Sc2O2BrCl (Pmm2)
functional: r²SCAN+rVV10 shifted to the HSE06 gap
RI at 589 nm (along a): 2.02
refractive index along the b axis at 589 nm: 1.87
index of refraction for c-polarized light (589 nm): 1.94

Tl₂TbBiS₄ (P2/m, no. 10)
functional: r²SCAN+rVV10 shifted to the HSE06 gap
refractive index n at 13° from [100] (λ = 589 nm): 3.48
refractive index along the b axis at 589 nm: 3.59
refractive index at 589 nm at 31° to the c axis: 3.70

CsBiPdF6 (Cm)
functional: r²SCAN shifted to the HSE06 gap
index of refraction for c-polarized light (589 nm): 1.59
refractive index along the b axis at 589 nm: 1.65
RI at 589 nm (along a): 1.66

K₂GeSe₂S (P1̄, no. 2)
functional: r²SCAN+rVV10 shifted to the HSE06 gap
refractive index n at 10° from [100] (λ = 589 nm): 2.01
refractive index at 589 nm at 33° to the c axis: 2.16
index of refraction at 36° to the b-axis for a wavelength of 589 nm: 2.23

C₁₄H₁₄N₄S₂ (P2₁/c, no. 14)
functional: r²SCAN+rVV10 shifted to the HSE06 gap
refractive index n at 42° from [100] (λ = 589 nm): 1.78
refractive index along the b axis at 589 nm: 1.88
refractive index at 589 nm at 37° to the c axis: 2.07

ZnNiF6 (R-3)
functional: r²SCAN+U shifted to the HSE06 gap
refractive index at 589 nm (E ⊥ c): 2.03
index of refraction for c-polarized light (589 nm): 2.08

Rb₃TeF₈ (I4̄2m, no. 121)
functional: r²SCAN shifted to the HSE06 gap
refractive index at 589 nm (E ⊥ c): 1.40
index of refraction for c-polarized light (589 nm): 1.27

CuPuCl₆ (C2/m, no. 12)
functional: r²SCAN+rVV10 shifted to the HSE06 gap
refractive index along the b axis at 589 nm: 1.95
refractive index at 589 nm at 53° to the c axis: 2.08
refractive index n at 33° from [100] (λ = 589 nm): 2.20

Cr₂Se₂BrCl (Pmm2, no. 25)
functional: r²SCAN+rVV10 shifted to the HSE06 gap
RI at 589 nm (along a): 3.08
refractive index along the b axis at 589 nm: 1.77
index of refraction for c-polarized light (589 nm): 2.78

RbK₂Sn₂Cl₇ (Imm2, no. 44)
functional: r²SCAN+rVV10 shifted to the HSE06 gap
RI at 589 nm (along a): 2.09
refractive index along the b axis at 589 nm: 1.96
index of refraction for c-polarized light (589 nm): 1.82

Mg₃HgBr₈ (R3̄m, no. 166)
functional: r²SCAN+rVV10 shifted to the HSE06 gap
refractive index at 589 nm (E ⊥ c): 2.00
index of refraction for c-polarized light (589 nm): 1.95

K2InVCl6 (P-1)
functional: r²SCAN+U+rVV10 shifted to the HSE06 gap
refractive index n at 10° from [100] (λ = 589 nm): 1.56
refractive index at 589 nm at 33° to the c axis: 2.08
refractive index n for 589 nm light polarised nearly perpendicular to (010): 2.31